Simulation summary

monoclinic Sc$_{3}$SiTe$_{2}$ (#12), (010) facet, 18.0-Å-thick slab | hybrid DFT (HSE06) | density of states within about 0.2 eV of the Fermi level 0.349 states/eV per atom
orthorhombic Ti$_{3}$MoC$_{3}$ (#63), (001) facet, 4.3-Å-thick slab | DFT-PBEsol (remark: doubtful) | density of states within about 0.2 eV of the Fermi level 0.208 states/eV per atom
trigonal SrLaCu$_{2}$As$_{2}$ (#164) | SG4 | density of states within about 0.2 eV of the Fermi level 0.364 states/eV per atom
Zr3FeCu (C2/m), (100) surface, 7.8 Å film | r2SCAN+rVV10 | density of states within about 0.2 eV of the Fermi level 1.002 states/eV per atom
ScRhCu2 (I4/mmm) | DFT (r2SCAN) | density of states within about 0.2 eV of the Fermi level 0.296 states/eV per atom | mean Fermi velocity 4.902 10⁵ m/s
SrCrNiP2 (I-4m2), (100) surface, 11.4 Å film | DFT-PBEsol | density of states within about 0.2 eV of the Fermi level 0.561 states/eV per atom | spin polarisation near the Fermi level -2.25 % | largest spin moment on one atom 2.513 μB
Ta$_{3}$In, slab model of the (110) surface, about 7 Å thick, with cadmium in place of the outermost indium | DFT (r2SCAN) | density of states within about 0.2 eV of the Fermi level 0.913 states/eV per atom
rhombohedral Ga$_{2}$S$_{2}$Te (#166), 2D sheet, 1-layer | rVV10 | density of states within about 0.2 eV of the Fermi level 0.295 states/eV per atom